r2SCAN+rVV10 run on O-deficient, Sm-doped monoclinic HfO2 (P21/c), 18.8% of cation sites holding Sm and 4.69% of O sites empty for charge neutrality, stress-free, one quasi-random Hf26Sm6O61 cell finished: Q_Bader(Sm), mean = 2.19 e, Q_Bader(Hf), mean = 2.71 e, Q_Bader(O), mean = -1.37 e